Computed values

formula & system & theory & remark & result \\
\hline
Pbcn-phase HfO2 with Pb substituting 3.12% of the cations, compensated by O vacancies at 1.56% of O sites & relaxed lattice parameters and positions (zero stress), one Hf31PbO63 SQS, no configurational averaging & HSE06 on r2SCAN+rVV10 geometries & not checked against measurements & relative energy with respect to the ferroelectric Pca2_1 phase 4.4 meV per formula unit \\
As on Ga's site with added H near the interface of Al2O3 on As-terminated In0.5Ga0.5As(001) & 8.3 Å into the In0.5Ga0.5As from interface 1, the upper As-terminated (001) face of In0.5Ga0.5As against Al2O3 & HISS & one site in one model; a metastable level in HSE06; the same calculation in HSE06 missed its lab check & Fermi level position above the In0.5Ga0.5As VBM where the stable charge state changes between 0 and -1 0.82 eV \\
an isolated pair of neutral Tc and Pt atoms & lowest electronic state found, relative to the separate atoms & scalar-relativistic LDA & not checked against measurements & interaction energy at a separation of 0.4 Å 7613.2 eV; interaction energy at a separation of 0.45 Å 5289.9 eV; interaction energy at a separation of 0.5 Å 3751.3 eV; interaction energy at a separation of 0.6 Å 2034.7 eV; interaction energy at a separation of 0.7 Å 1171.8 eV; interaction energy at a separation of 0.8 Å 684.7 eV \\
the aqueous cleavage of the Si-N bond of Si(NH2)2F-N(SiH3)2 (a cluster model of silicon nitride) by water (helped by H3PO4) & 3 further explicit waters, etchant at 1 mol/L, associative path & ωB97M-V/C-PCM//B3LYP-D4 & this method missed its lab check & ΔG of the product complex vs. separated reactants (25 °C) -63.7 kJ mol⁻¹ \\
amorphous InGaZnO4 & O atom (bonded to 1 In, 1 Ga and 1 Zn at 1.82 to 2.06 Å), defect-free, melt-quenched sample 1 & r2SCAN & such values missed their lab check; a learned potential made the glass & ¹⁷O quadrupolar coupling constant C_Q -4.50 MHz; asymmetry ηQ of the quadrupole coupling tensor 0.79 \\
bare TiN(100) & reaction iPrOH → OiPr* + H* (by O-H scission, with the H going to the surface's N; iPrOH = isopropanol), 1.16 nm² cell & r2SCAN+rVV10 & not checked against measurements; its electronic state is in doubt & reaction energy before product desorption, relative to the separated reactants -0.88 eV \\
single Mn atom on free-standing ML 1H-WS2 with an in-plane S divacancy, both vacancies in the top face at adjacent sites & - & r2SCAN+rVV10 & not checked against measurements; assumes that the spin changes freely & Eb(top→bottom) through the sheet, referenced to the landing site 4.11 eV; activation energy for passing through the sheet from below, starting from the landing site 2.38 eV \\
Ga/Ta-codoped Hf0.5Zr0.5O2 in the antipolar Pbca phase, 3.12 cation% Ga and 3.12 cation% Ta & relaxed lattice parameters and positions (zero stress), one Hf15Zr15GaTaO64 SQS, no configurational averaging & PBEsol & not checked against measurements & pseudocubic short-axis length 4.997 Å; pseudocubic lattice parameter bpc, with apc ≤ bpc ≤ cpc 5.050 Å; longest pseudocubic lattice constant 5.218 Å \\